Simulation summary

| Formula | System | Method | Remark | Isotropic ¹¹⁹Sn hyperfine coupling a [MHz] | Axial ¹¹⁹Sn hyperfine coupling b (A∥ = a + 2b) [MHz] |
|---|---|---|---|---|---|
| cassiterite (tin(IV) oxide) | vacancy–hydrogen complex (V_Sn–H_i), charge -2, spin 1/2, about C1 symmetry, nucleus: Sn with 6 O at 2.06 to 2.08 Å, 3.58 Å from the atom with the most spin | r²SCAN on HSE06 geometries | the isotropic part lacks core polarization | 31.2 | -0.98 |